DFT results

CrB-type LaGa by r²SCAN -> formation enthalpy -0.69 eV atom⁻¹
Cu2Ga2Te3S in C2 by r2SCAN+rVV10 -> formation enthalpy -0.39 eV atom⁻¹
Sc4CN in P2/m by r²SCAN -> formation enthalpy -0.99 eV atom⁻¹
FeAl3Si2 in Pbcn by r²SCAN -> formation enthalpy -0.15 eV atom⁻¹
Ba7Ca2Mn3V2O20 in R-3m by r2SCAN+U -> formation enthalpy -2.88 eV atom⁻¹
RbYS2 in R-3m by r²SCAN -> formation enthalpy -2.16 eV atom⁻¹
Sr3In8Sn3 in Immm by r2SCAN+rVV10 -> formation enthalpy -0.40 eV atom⁻¹
BeZnSn2As4 in I-4 by r2SCAN+rVV10 -> formation enthalpy -0.25 eV atom⁻¹
Zn7Sn8BiAs16 in I-4 by HSEsol -> formation enthalpy -0.16 eV atom⁻¹
Pd48GaP15 in Cm by r²SCAN -> formation enthalpy -0.51 eV atom⁻¹
BaTe2O6 in Cmcm by r²SCAN -> formation enthalpy -1.68 eV atom⁻¹
RbGeIO6 in P312 by HSE06 -> formation enthalpy -1.03 eV atom⁻¹